DFT results

ferroelectric orthorhombic HfO<sub>2</sub>, Ta atom occupying a Hf lattice site, global-minimum configuration found for each charge state by HSE (remark: not checked against measurements) => relaxation volume at charge -1, Fermi level at the top of the valence band 1.4 Å³, trace of the relaxation volume tensor for q = -1, E<sub>F</sub> at the CBM 0.0 Å³